Computed values

Formula & System & Method & Remark & Result \\
\hline
splitting of chemisorbed SiI$_2$ into adsorbed SiI and an iodine adatom on Si-terminated NbSi$_2$(10-12) & - & r2SCAN+rVV10//rev-vdW-DF2 & the same calculation in rev-vdW-DF2 missed its lab check; the surface itself rearranges & activation barrier from the adsorbed reactant 0.26 eV \\
C–N bond scission of adsorbed CN to C* and N* on Ru(10-15) & - & optB88-vdW//rev-vdW-DF2 & the same calculation in rev-vdW-DF2 missed its lab check & activation barrier from the adsorbed reactant 1.41 eV \\
CH$_3$CH$_2$CH$_2$* dissociation to CH$_3$CHCH$_2$* + H* at the (321) surface of molybdenum & - & rev-vdW-DF2 & this method missed its lab check & activation barrier from the adsorbed reactant 0.16 eV \\
reaction Ir(EtCp)(cod)* → Ir(EtCp)* + cod* on Ir(111) & cod: 1,5-cyclooctadiene & RPBE//rev-vdW-DF2 & DFT didn't follow the whole path; the reactant is unbound in this method, so this means little & activation barrier from the adsorbed reactant 2.43 eV \\
reaction tmeda* → CH3N(CH3)CH2CHN(CH3)CH3* + H* on Si-terminated NiSi2(111) & tmeda: tetramethylethylenediamine & r2SCAN+rVV10//rev-vdW-DF2 & the same calculation in rev-vdW-DF2 missed its lab check; the barrier may be too low, as DFT didn't follow the whole path & activation barrier from the adsorbed reactant 1.61 eV; energy of the transition state relative to the gas-phase reactant -0.12 eV \\
CH$_3$C(CH$_3$)OH* dissociation to CH$_3$C(CH$_2$)OH* + H* at the (111) surface of copper & - & rev-vdW-DF2 & this method missed its lab check & activation barrier from the adsorbed reactant 0.47 eV \\
surface reaction SiF$_2$CH$_3$_ads → CH$_3$_ads + SiF$_2$_ads at the Co/Si-terminated (100) surface of CoSi & - & rev-vdW-DF2 & this method missed its lab check & activation barrier from the adsorbed reactant 0.75 eV \\
decomposition of surface-bound Mo(PF$_3$)$_5$ to surface-bound Mo(PF$_3$)$_4$ and PF$_3$ on silicon-terminated tetragonal MoSi$_2$(112) & - & r2SCAN+rVV10//rev-vdW-DF2 & the same calculation in rev-vdW-DF2 missed its lab check & activation barrier from the adsorbed reactant 1.44 eV \\
decomposition SiF$_2$I* → SiF$_2$* + I* over Si-terminated PtSi(011), indexed with b < a < c & - & r2SCAN+rVV10//rev-vdW-DF2 & the same calculation in rev-vdW-DF2 missed its lab check & activation barrier from the adsorbed reactant 0.09 eV \\
elementary step AlH$_2$* → AlH* + H* at the Al/Ir-terminated (110) surface of IrAl & - & r2SCAN+rVV10//rev-vdW-DF2 & the same calculation in rev-vdW-DF2 missed its lab check; a bond is so stretched that an adsorbate may be little more than its pieces & activation barrier from the adsorbed reactant 0.18 eV \\
CH$_3$CH(CH$_3$)O* dissociation to CH$_3$C(CH$_3$)O* + H* at the (111) surface of rhodium & - & rev-vdW-DF2 & this method missed its lab check & activation barrier from the adsorbed reactant 0.60 eV \\
the reaction NH* → H* + N* on Al-terminated θ-CuAl2(001) & - & r2SCAN+rVV10//rev-vdW-DF2 & the same calculation in rev-vdW-DF2 missed its lab check & activation barrier from the adsorbed reactant 2.03 eV \\
the reaction CH3CH2CH2C* → CH3CH2CHC* + H* on Ni/Si-terminated NiSi(111) & - & rev-vdW-DF2 & this method missed its lab check & activation barrier from the adsorbed reactant 0.72 eV \\
reaction O2* → 2 O* on Ru/Si-terminated CsCl-type RuSi(110) precovered with 13.4 O per nm² & in-plane cell area 0.97 nm² & r2SCAN+rVV10//rev-vdW-DF2 & the same calculation in rev-vdW-DF2 missed its lab check on clean surfaces' barriers; the surface itself rearranges; the layer rearranges into a higher form than its reference, and a lower one may exist; an adsorbed state may be short-lived; it may split as it lands; the layer has a lower arrangement that the search missed; may include a further rebuilding of the surface; the path may rise further; only an estimate, as no saddle converged; the top lies below the separated reactants or products & activation barrier from the adsorbed reactant -0.01 eV \\
reaction tmeda* → CH3N(CH3)CH2CHN(CH3)CH3* + H* on Ni-terminated δ-Ni2Si(100) (axes b < a < c) & tmeda: tetramethylethylenediamine & rev-vdW-DF2 & this method missed its lab check & activation barrier from the adsorbed reactant 1.18 eV; energy of the transition state relative to the gas-phase reactant -1.29 eV \\
surface reaction Ti(HCl)(NH)Cl_ads → Ti(NH)Cl_ads + HCl_ads at the N/Ti-terminated (100) surface of TiN & - & r2SCAN+rVV10//rev-vdW-DF2 & the same calculation in rev-vdW-DF2 missed its lab check; freeing the products takes more than this barrier; a reactant or product has no intact minimum & activation barrier from the adsorbed reactant 0.03 eV \\
the reaction BHN(CH3)2* → N(CH3)2* + BH* on W(110) & - & RPBE//rev-vdW-DF2 & - & activation barrier from the adsorbed reactant 1.26 eV \\
splitting of chemisorbed AlH$_3$Cl into adsorbed AlH$_3$ and a chlorine adatom on Al-terminated Al$_3$Ta(110) & - & RPBE//rev-vdW-DF2 & - & activation barrier from the adsorbed reactant 0.12 eV \\
formation of Ta(NH$_3$)* and (CH$_3$)$_3$CN* from Ta((CH$_3$)$_3$CN)(NH$_3$)* on the N-terminated (10-11) facet of ε-phase TaN & - & optB88-vdW//rev-vdW-DF2 & the same calculation in rev-vdW-DF2 missed its lab check; the saddle has no imaginary mode on a rigid slab & activation barrier from the adsorbed reactant 0.91 eV \\
the reaction CH3C* → CH3* + C* on Al/Rh-terminated RhAl(110) & - & r2SCAN+rVV10//rev-vdW-DF2 & the same calculation in rev-vdW-DF2 missed its lab check & activation barrier from the adsorbed reactant 2.00 eV \\
reaction C2H6* → 2 CH3* on Si-terminated C49-TiSi2(021) (axes a < c < b) & - & optB88-vdW//rev-vdW-DF2 & the same calculation in rev-vdW-DF2 missed its lab check & activation barrier from the adsorbed reactant 2.27 eV; energy of the transition state relative to the gas-phase reactant 2.01 eV \\
the reaction SiI3N(CH3)2* → SiI2N(CH3)2* + I* on Si-terminated TaSi2(10-12) & - & RPBE//rev-vdW-DF2 & the reactant is unbound in this method, so this means little & activation barrier from the adsorbed reactant 0.32 eV \\
scission of AlClI$_3$* into AlClI$_2$* and I* on γ-TiAl(110) terminated by Al & - & optB88-vdW//rev-vdW-DF2 & the same calculation in rev-vdW-DF2 missed its lab check; a bond is so stretched that an adsorbate may be little more than its pieces; only an estimate, as no saddle converged & activation barrier from the adsorbed reactant 0.02 eV \\
the reaction Mo(NH3)Cl* → MoCl* + NH3* on Mo/N-terminated β-Mo2N(001) & - & rev-vdW-DF2 & this method missed its lab check & activation barrier from the adsorbed reactant 0.83 eV \\
reaction Al(Me-amd)(CH3)* → Al(CH3)* + Me-amd* on Al-terminated RuAl(100) & Me-amd: N,N'-dimethylacetamidinate & optB88-vdW//rev-vdW-DF2 & the same calculation in rev-vdW-DF2 missed its lab check & activation barrier from the adsorbed reactant 0.72 eV \\
the reaction COOH* → CO2* + H* on Al-terminated Al3Ti(110) & - & r2SCAN+rVV10//rev-vdW-DF2 & the same calculation in rev-vdW-DF2 missed its lab check; further bonds break past the saddle & activation barrier from the adsorbed reactant 0.70 eV \\
CH$_3$N(CH$_2$)CH$_3$* dissociation to CH$_3$N(CH)CH$_3$* + H* at the (0001) surface of cobalt & - & RPBE//rev-vdW-DF2 & - & activation barrier from the adsorbed reactant 0.65 eV \\